DFT results

Within HSE, Cu₂NiO₂ in No. 15 is found to have a calculated minimum direct band gap of 1.94 eV.
Within r2SCAN+rVV10, Rb₂SrCdBi₂ in No. 26 is found to have a calculated minimum direct band gap of 0.13 eV and a calculated electronic band gap Eg with SOC included of 0.00 eV.
AgScS₂ in No. 12 was studied in HSE, where its calculated minimum direct band gap equals 2.41 eV and its calculated electronic band gap Eg with SOC included equals 2.01 eV.
MgMnHfSe₄ in No. 74 was studied in HSE, where its calculated minimum direct band gap equals 1.02 eV and its calculated electronic band gap Eg with SOC included equals 1.03 eV.